First-principles data

Compound, Space group, System, Theory, Remark, Result
free pair of neutral iodine and bismuth atoms, -, energetically most favorable electronic state identified, scalar-relativistic r2SCAN, -, highest occupied orbital energy (0.9 Å apart) -2.42 eV; highest occupied orbital energy (1 Å apart) -2.74 eV; highest occupied orbital energy (1.1 Å apart) -3.02 eV; highest occupied orbital energy (1.2 Å apart) -3.28 eV; highest occupied orbital energy (1.3 Å apart) -3.50 eV; highest occupied orbital energy (1.4 Å apart) -3.67 eV
single Rh adatom on Rh(111) with a 3:1 Rh:Au mixed surface layer, -, -, DFT (PBEsol), functionals disagree on its spin; the added element's arrangement is assumed, distance to the nearest Rh atom (at its lowest site) 2.46 Å; height above the clean surface's outermost atom (at its lowest site) 1.68 Å; Bader charge (at its lowest site) 0.05 e; magnitude of its Hirshfeld spin moment (at its lowest site) 0.00 μB
2H-molybdenum disulfide, P6_3/mmc, Ce substituting for Mo, r2SCAN+rVV10 with HSE06 band edges, a lower state may be missing; not checked against measurements, highest stable charge 0.00 e
"indium gallium oxide (amorphous, 3 In per 1 Ga)", -, "In atom (bonded to 5 O; 2.49 Å from the defect) at interstitial H (charge -1; as a hydroxyl; nearest metals In at 2.5 Å, In at 2.5 Å, In at 2.8 Å, In at 3.0 Å and In at 3.1 Å)", HSE06 on r2SCAN geometries, "such values missed their lab check, which had only other elements; a learned potential made the glass; it may ionize in a larger cell; metals trap two of the electrons, and in HSE06 such forms are almost never as stable as charge +1; includes a lasting rearrangement of the glass; the sign means little, as η is near 1", quadrupole coupling C_Q of ¹¹⁵In -190 MHz
bare RuAl(110), -, "surface Ru atom (bonded to H, 6 Al and 4 Ru; level with the adsorbate-free surface's top heavy atom) beside intact adsorbed Ru(EtCp)2, coverage 1.00 per nm²", PBEsol ΔSCF on r2SCAN+rVV10 geometries, "its lab check passed, but had no case like this; partly dissociated, with a bond stretched by over 18%; its calibration, in a metal, may not carry over; at best metastable, as a reacted form is lower", "core-level Ru 3d5/2 binding energy (from the Fermi level, calibrated to one measured line) 278.65 eV"
wurtzite GaN doped with 16.7% In on the cation sites, -, "(0001) epitaxial film, -3% biaxial strain, alloy modeled by one Ga40In8N48 SQS", r2SCAN meta-GGA, not checked against measurements, longitudinal sound speed along c at open circuit 8.01 km/s
NbPdSi, Pnma, "structure optimized with r2SCAN, axes chosen so that c > a > b", r2SCAN + Boltzmann transport with a constant mean free path, "this method missed its lab check; the bands' parts of the mean Hall coefficient nearly cancel, so unequal scattering could change even its sign", ordinary weak-field Hall coefficient at 295 K (negative if electron-like) (field along a) -2.44 ×10⁻¹⁰ m³/C; ordinary weak-field Hall coefficient at 295 K (negative if electron-like) (field along b) -3.87 ×10⁻¹⁰ m³/C; ordinary weak-field Hall coefficient at 295 K (negative if electron-like) (field along c) -2.39 ×10⁻¹⁰ m³/C; ordinary weak-field Hall coefficient at 295 K (negative if electron-like) (averaged over directions) -2.90 ×10⁻¹⁰ m³/C
beta-Ga2O3, C2/m, "N on O's site next to a vacancy of O, charge +2, spin 1/2, on the O site with 4 Ga at a mean 2.01 Å and the O site with 3 Ga at a mean 1.87 Å, about C1 symmetry, nucleus: N with 3 Ga at 1.89 to 1.93 Å, part of the defect and with the most spin", HSE06 hybrid DFT, -, isotropic ¹⁴N hyperfine coupling a 37.3 MHz; axial ¹⁴N hyperfine coupling b (A∥ = a + 2b) 41.2 MHz; quadrupole coupling eQVzz/h of ¹⁴N 4.01 MHz; field-gradient asymmetry η 0.20; net spin on the atom (in its Voronoi cell) 0.879 electrons; net s spin on the atom (in its PAW sphere) 0.024 electrons
monoclinic HfO2, P21/c, "interstitial H next to interstitial N, charge +2, C1 symmetry, local vibrational mode: the 2nd highest of 4, a bend or wag of H across its bond to N", r2SCAN meta-GGA, the structure may be metastable in r2SCAN, harmonic wavenumber 1395 cm-1; harmonic wavenumber (¹⁸O in place of ¹⁶O at an O 1.43 Å from the defect's N) 1392 cm-1
"indium zinc oxide (amorphous, 1 In per 1 Zn)", -, "In atom (bonded to 6 O; 2.72 Å from the defect) at an O vacancy (charge +2; the missing O was bonded to 4 In; nearest metals In at 2.1 Å, In at 2.3 Å, In at 2.6 Å, In at 2.7 Å and Zn at 3.0 Å)", HSE06 on r2SCAN geometries, "such values missed their lab check, which had only other elements; a learned potential made the glass; includes a lasting rearrangement of the glass", quadrupole coupling C_Q of ¹¹⁵In 208 MHz
MoH2Cp2 adsorbed on Mo(110) precovered with 11.4 NH per nm², -, 1.75 nm² cell, optB88-vdW//rev-vdW-DF2, the same calculation in rev-vdW-DF2 missed its lab check on clean surfaces; it may split as it lands, adsorption energy (negative if bound) -0.96 eV
free-standing (010) slab of polar orthorhombic (Pca21) ZrO2 with 2 cation layers, -, "polarization axis c, lattice free to relax in plane, areas based on the as-cleaved geometry, adsorbate-free", HSE06 on r2SCAN+rVV10 geometries, not checked against measurements, energy of the crystal that it was cut from relative to the bulk monoclinic (P21/c) phase 62.7 meV per cation
the gas-phase dissociation IrMe(CO) → Ir(CO) + CH3, -, -, CCSD(T)//ωB97X-D3(BJ), not checked against measurements, bond dissociation energy at 0 K 2.40 eV
asymmetric 26.5° grain boundary (7 -12 4)/(-13 -6 2) (Σ19) in fcc Cu, -, -, PBEsol + Landauer transport, the same calculation in r2SCAN missed its lab check; may depend on the cell's size; may not be converged, specific resistance 0.186 fΩ m²; mean electron reflection probability (incident from the (7 -12 4) grain) 17.2 %; mean electron reflection probability (incident from the (-13 -6 2) grain) 18.0 %; Landauer conductance per area 0.9470 ×10¹⁵ S/m²
Si–H bond-breaking reaction of SiGe with HF in aqueous media (cluster model: SiH(GeH3)2–H), -, "extra explicit waters: 3, etchant: 1 M, mechanism: associative", r2SCAN-D4/SMD//B3LYP-D4, this method missed its lab check, "Gibbs energy of the reactant complex relative to the separated reactants (25 °C) 28.6 kJ/mol; Gibbs energy of the intermediate relative to the separated reactants (adduct, 25 °C) 71.2 kJ/mol; Gibbs energy of the second transition state relative to the separated reactants (Si-H breaks and H transfer, 25 °C) 72.7 kJ/mol; Gibbs energy of the product complex relative to the separated reactants (25 °C) -26.8 kJ/mol"
amorphous Ta2O5 with 4.7 OH/nm², -, "HfCl4 adsorbed on a full inhibitor layer of butylphosphonic acid (bound by BuPO3H2 + OH* → PC4H10O3* + H2O; 4.7 per nm²), 1.27 nm² supercell", transition-state theory on ωB97M-V//r2SCAN+rVV10, not checked against measurements; one patch of a glass that a learned potential made; the slab has a lower form; with estimated vibrations, Arrhenius activation energy of molecular desorption (250 °C) 0.46 eV; log10 of the rate constant of molecular desorption in s⁻¹ (150 °C) 11.0; log10 of the rate constant of molecular desorption in s⁻¹ (250 °C) 12.1; log10 of the rate constant of molecular desorption in s⁻¹ (350 °C) 12.8
electron-impact fragmentation of RuOF4 gas into the anion RuF4⁻ and the atomic cation O⁺, -, -, B2GP-PLYP-D3(BJ)//ωB97X-D3(BJ), not checked against measurements, thermochemical threshold energy at 0 K 13.16 eV
theta-tantalum nitride, -, In substituting for Ta, DFT (PBEsol), not checked against measurements, lowest principal value of the elastic dipole (positive if it expands the crystal) 8.7 eV; middle principal value of the elastic dipole (positive if it expands the crystal) 8.7 eV; highest principal value of the elastic dipole (positive if it expands the crystal) 12.0 eV
amorphous InGaZnO4, -, "defect-free, quenched sample 2", r2SCAN ΔSCF, such values missed their lab check; a learned potential made the glass, change in the mean binding-energy difference O 1s less In 3d (relative to crystalline In2O3) 0.00 eV; change in the mean binding-energy difference O 1s less Ga 2p (relative to crystalline β-Ga2O3) -0.45 eV; change in the mean binding-energy difference O 1s less Zn 2p (relative to crystalline ZnO) -0.53 eV
ZnF2 (110), -, "reaction Zn* + 2 F* + 2 Ga(NMe2)3(g) → Zn vacancy + Zn(NMe2)2(g) + 2 GaF(NMe2)2(g) at a top Zn atom (originally bonded to 5 F), 1.65 nm² surface cell", r2SCAN+rVV10, this method missed its lab check on which materials etch, overall reaction energy per atom removed 3.80 eV
Co-for-Si substitution at the (110) twin boundary of MnP-structure NiSi, -, segregant areal density 1.47 nm^-2, r2SCAN meta-GGA, not checked against measurements, segregation energy from the same sort of site in bulk NiSi (negative if bound) (most stable site) -0.83 eV
substitutional W on the Ru site in amorphous Ru37Ta37N26, -, "sample mean, one value per site", PBEsol on r2SCAN geometries, not checked against measurements; a learned potential made the glass; only 2 sites gave a value; sites were chosen for an easy hop of the host's atom, binding energy to a neighbouring Ru vacancy (positive if they attract) 0.12 eV; barrier to hop into a neighbouring Ru vacancy 0.99 eV; activation energy of the vacancy hop relative to Ru's own (barrier difference less binding) -0.52 eV
sapphire (alumina), -, B substituting for Al, DD-RSH-CAM, -, zero phonon line (electron capture at charge +1) 7.61 eV; relaxation energy (electron capture at charge +1) 1.71 eV; mean phonon energy (electron capture at charge +1) 77 meV; lower bound on the Huang Rhys factor (electron capture at charge +1) 22.2; classical barrier to nonradiative capture (electron capture at charge +1) 5.09 eV; emission peak if radiative (electron capture at charge +1) 5.90 eV
wurtzite BeO, P63mc, "N on O's site, charge -1", r2SCAN meta-GGA, -, displacement of N from the lattice site 0.01 Å